| formula | symmetry | functional | result |
|---|---|---|---|
| Al<sub>5</sub>P<sub>2</sub>As<sub>2</sub>Sb | Imm2 | r²SCAN | formation energy -0.57 eV per atom |
| NbNi | P4/nmm | HSE | density of states within about 0.4 eV of the Fermi level 0.511 states/eV per atom |